Simulation summary

* polar orthorhombic HfO₂ (space group Pca2₁), ε_biax = +1%, (001) film, monodomain, axes: 1 long, 3 along P (P = 0 in fluorite): r2SCAN+rVV10 clamped-ion e33 0.60 C/m², piezoelectric tensor component e33, internal-displacement contribution -2.30 C/m², clamped-ion elastic constant C33 446 GPa
* Hf-doped wurtzite Al₀.₇₅Sc₀.₂₅N with Hf on 6.25% of cation sites and charge-compensating vacancies on 2.08% of cation sites, (0001) thin film under -3% biaxial strain, one quasirandom Al₃₂Sc₁₂Hf₃N₄₈ supercell, monodomain state: r2SCAN+rVV10 clamped-ion e33 -0.61 C/m², piezoelectric tensor component e33, internal-displacement contribution 2.48 C/m², clamped-ion elastic constant C33 423 GPa
* La-doped wurtzite AlN with La on 33.3% of cation sites, (0001) thin film under -2% biaxial strain, one quasirandom Al₃₂La₁₆N₄₈ supercell, monodomain state: r2SCAN+rVV10 clamped-ion e33 -0.80 C/m², piezoelectric tensor component e33, internal-displacement contribution 1.56 C/m², clamped-ion elastic constant C33 352 GPa
* wurtzite AlN with 16.7% Mg and 16.7% Hf on the cation sublattice, (0001) thin film under -2% biaxial strain, one quasirandom Al₃₂Mg₈Hf₈N₄₈ supercell, monodomain state: r2SCAN+rVV10 clamped-ion e33 -0.57 C/m², piezoelectric tensor component e33, internal-displacement contribution 2.34 C/m², clamped-ion elastic constant C33 430 GPa
* polar orthorhombic Hf₀.₅Zr₀.₅O₂ (space group Pca2_1) with 6.25% of the cations replaced by Ba and 12.5% by Ta, fully relaxed (zero stress), one Hf₁₃Zr₁₃Ta₄Ba₂O₆₄ SQS realization, single ferroelectric domain, Voigt axes 1 ∥ long lattice vector and 3 ∥ P counted from fluorite: r2SCAN+rVV10 clamped-ion e33 0.62 C/m², piezoelectric tensor component e33, internal-displacement contribution -2.11 C/m², clamped-ion elastic constant C33 419 GPa
* Pca2₁ HfO₂ with Zr on 75% of cation sites, the dopants filling neighbouring cation planes one after another along a, no applied stress, Zr₂₄Hf₈O₆₄ model cell, single-domain crystal, axis convention: 1 the longest axis, 3 parallel to P on the fluorite-referenced branch: r2SCAN+rVV10 clamped-ion e33 0.65 C/m², piezoelectric tensor component e33, internal-displacement contribution -2.25 C/m², clamped-ion elastic constant C33 430 GPa
* HfO₂:Sm (Pca2₁, 18.8% cation-site substitution, 4.69% of O sites vacant for charge balance), fully relaxed (zero stress), one Hf₂₆Sm₆O₆₁ SQS realization, single ferroelectric domain, Voigt axes 1 ∥ long lattice vector and 3 ∥ P counted from fluorite: r2SCAN+rVV10 (remark: the polar phase is strongly distorted) clamped-ion e33 0.37 C/m², piezoelectric tensor component e33, internal-displacement contribution -1.08 C/m², clamped-ion elastic constant C33 424 GPa
* polar orthorhombic ZrO₂ (space group Pca2₁), stress-free, single domain, axis 1 the long one and 3 along the polarization as counted from fluorite: r2SCAN+rVV10 clamped-ion e33 0.66 C/m², piezoelectric tensor component e33, internal-displacement contribution -2.33 C/m², clamped-ion elastic constant C33 423 GPa
* wurtzite Al₀.₆₇Sc₀.₃₃N with Mg on 6.25% of the cation sites and compensating vacancies on 2.08% of the N sites, unstressed single-domain crystal, disorder represented by a single Al₂₉Sc₁₆Mg₃N₄₇ quasirandom cell: r2SCAN+rVV10 clamped-ion e33 -0.46 C/m², piezoelectric tensor component e33, internal-displacement contribution 3.13 C/m², clamped-ion elastic constant C33 348 GPa
* polar orthorhombic (Pca21) Hf0.5Zr0.5O2 with Ge on 6.25% of the cation sites, (001) film at 0% biaxial strain, one quasi-random Hf15Zr15Ge2O64 cell, single domain, axis 1 the long one and 3 along the polarization as counted from fluorite: r2SCAN+rVV10 clamped-ion e33 0.58 C/m², piezoelectric tensor component e33, internal-displacement contribution -2.35 C/m², clamped-ion elastic constant C33 446 GPa
* wurtzite Al₀.₆₇Sc₀.₃₃N with 2.08% Mg and 2.08% Hf on the cation sublattice, unstressed single-domain crystal, disorder represented by a single Al₃₀Sc₁₆HfMgN₄₈ quasirandom cell: r2SCAN+rVV10 clamped-ion e33 -0.50 C/m², piezoelectric tensor component e33, internal-displacement contribution 3.12 C/m², clamped-ion elastic constant C33 357 GPa
* Hf₀.₅Zr₀.₅O₂:Ga (Pca2₁, 12.5% cation-site substitution, 3.12% of O sites vacant for charge balance), fully relaxed (zero stress), one Hf₁₄Zr₁₄Ga₄O₆₂ SQS realization, single ferroelectric domain, Voigt axes 1 ∥ long lattice vector and 3 ∥ P counted from fluorite: r2SCAN+rVV10 clamped-ion e33 0.44 C/m², piezoelectric tensor component e33, internal-displacement contribution -1.84 C/m², clamped-ion elastic constant C33 437 GPa
* wurtzite AlN with 8.33% Ca and 8.33% Hf on the cation sublattice, (0001) thin film under -3% biaxial strain, one quasirandom Al₄₀Ca₄Hf₄N₄₈ supercell, monodomain state: r2SCAN+rVV10 clamped-ion e33 -0.62 C/m², piezoelectric tensor component e33, internal-displacement contribution 1.67 C/m², clamped-ion elastic constant C33 472 GPa
* HfO₂:Sc (Pca2₁, 6.25% cation-site substitution, 1.56% of O sites vacant for charge balance), one Hf₃₀Sc₂O₆₃ quasi-random supercell as a single-domain (001) film, equibiaxial strain of -1%, Voigt axes set with 1 on the long axis and 3 on the polarization vector counted from the fluorite structure: r2SCAN+rVV10 clamped-ion e33 0.61 C/m², piezoelectric tensor component e33, internal-displacement contribution -1.58 C/m², clamped-ion elastic constant C33 459 GPa
* polar orthorhombic (Pca21) Hf0.5Zr0.5O2 with Gd on 6.25% of the cation sites and compensating vacancies on 1.56% of the O sites, (001) film at +1% biaxial strain, one quasi-random Hf15Zr15Gd2O63 cell, single domain, axis 1 the long one and 3 along the polarization as counted from fluorite: r2SCAN+rVV10 clamped-ion e33 0.58 C/m², piezoelectric tensor component e33, internal-displacement contribution -2.35 C/m², clamped-ion elastic constant C33 418 GPa
* wurtzite GaN with Mg on 8.33% of the cation sites and Hf on 8.33% of the cation sites, (0001) film at +2% biaxial strain, one quasi-random Ga40Mg4Hf4N48 cell, single domain: r2SCAN+rVV10 clamped-ion e33 -0.74 C/m², piezoelectric tensor component e33, internal-displacement contribution 2.32 C/m², clamped-ion elastic constant C33 395 GPa